First-principles data

Formula; Functional; Remark; Result
ZrSiS(001)/AlGaN2(010) [wurtzite (10-10)] stack; r2SCAN+rVV10 with HSE06 band edges; this method failed a lab check: a barrier's change between two metals on one substrate; "electron barrier 1.91 eV; hole barrier 2.47 eV"
film of Ru(0001) on BeO(11−20); r2SCAN+rVV10 with HSE06 band edges; -; electron barrier 5.32 eV
film of Co(0001) on rutile-type GeO2(110); r2SCAN+rVV10 with HSE06 band edges; -; electron barrier 0.660 eV
GaN channel with an Al0.5Ba0.5O1.07N0.12 dielectric; r2SCAN with hybrid band edges; "a learned potential made the glass; this method failed a lab check: barrier for electrons"; electron barrier 1.57 eV
Ru(10-11)/rhombohedral Al2O3(11-23) stack, coincidence cell 2; r2SCAN+rVV10 with HSE06 band edges; this method failed a lab check: a barrier's change between two metals on one substrate; "electron barrier 4.40 eV; hole barrier 3.79 eV"
film of Nb(110) on baddeleyite-type HfO2(−111); r2SCAN+rVV10 with HSE06 band edges; -; electron barrier 1.66 eV
monolayer PtSe2 on TiSe2; r2SCAN+rVV10 with HSE06 band edges; this method failed a lab check: a barrier's change between two contacts, against spectra; "electron barrier 1.23 eV; hole barrier 0.507 eV"
Nb2AlC(0001)/AlGaN2(100) [wurtzite (11-20)] stack; r2SCAN+rVV10 with HSE06 band edges; this method failed a lab check: a barrier's change between two metals on one substrate; "electron barrier 1.58 eV; hole barrier 2.81 eV"
Fddd TiGe2(111) on P63mc ZnS(10-10); r2SCAN+rVV10 with HSE06 band edges; this method failed a lab check: a barrier's change between two metals on one substrate; "electron barrier 1.91 eV; hole barrier 1.53 eV"
Ru4Si3(001)/AlN(10-10) stack; r2SCAN+rVV10 with HSE06 band edges; this method failed a lab check: a barrier's change between two metals on one substrate; "electron barrier 2.70 eV; hole barrier 2.95 eV"
ScSi on Si(110); r2SCAN with HSE06 band edges; -; "electron barrier 0.430 eV; hole barrier 0.689 eV"
AuSn(0001)/cubic ZnS(110) stack; r2SCAN+rVV10 with HSE06 band edges; this method failed a lab check: a barrier's change between two metals on one substrate; "electron barrier 1.65 eV; hole barrier 1.75 eV"
Bi(0001)/InF3(01-12) stack; r2SCAN+rVV10 with HSE06 band edges; this method failed a lab check: a barrier's change between two metals on one substrate; "electron barrier 0.416 eV; hole barrier 6.02 eV"
Rh(100)/AlGaN2(010) [wurtzite (10-10)] stack; r2SCAN+rVV10 with HSE06 band edges; this method failed a lab check: a barrier's change between two metals on one substrate; "electron barrier 2.42 eV; hole barrier 1.97 eV"
Hf on CdS(0001); r2SCAN with HSE06 band edges; "this method failed a lab check: a barrier's change between two contacts on one III–V crystal; this method failed a lab check: a barrier's change between two nitrides or other such compounds on Si or Ge"; "electron barrier -0.334 eV; hole barrier 2.50 eV"
Pbcn FeAl3Si2(001) on P4/nmm SrHBr(001); r2SCAN+rVV10 with HSE06 band edges; this method failed a lab check: a barrier's change between two metals on one substrate; "electron barrier 1.56 eV; hole barrier 3.22 eV"